## cubic La3Bi2Ga3O12 [No. 230]
r2SCANh results
volume: 14.5 Å³ per atom

## hexagonal MgMo3N4 [No. 186]
PBEsol results
volume: 9.9 Å³ per atom

## hexagonal Ta4PtC3 [No. 194]
r2SCAN results
volume: 12.7 Å³ per atom

## tetragonal CdS2 [No. 113]
r2SCAN+rVV10 results
volume: 21.5 Å³ per atom

## orthorhombic Ba3GeO [No. 57]
r2SCAN+rVV10 results
volume: 30.4 Å³ per atom

## Rb8Ce2GdTaS12 [C2]
r2SCAN+rVV10 results
volume: 28.8 Å³ per atom

## monoclinic TiSi39C40 [No. 8]
r2SCAN results
volume: 10.4 Å³ per atom

## Cs8As2Se7 [P-1]
r2SCAN+rVV10 results
volume: 41.4 Å³ per atom

## Ca2Sc2O5 [Pnma]
HSE06 results
volume: 13.6 Å³ per atom

## InAlP2 [I-42d]
r2SCAN+rVV10 results
volume: 22.7 Å³ per atom

## trigonal Y3Bi2Se [No. 164]
r2SCAN+rVV10 results
volume: 28.6 Å³ per atom

## tetragonal PbS4 [No. 92]
r2SCAN+rVV10 results
volume: 25.6 Å³ per atom